formula; symmetry; method; E_mix (ref. SrNbB₄ and SrTiB₄, both P6/mmm) [meV atom⁻¹]
B₈NbSr₂Ti; Immm; RPA@r2SCAN; -1.593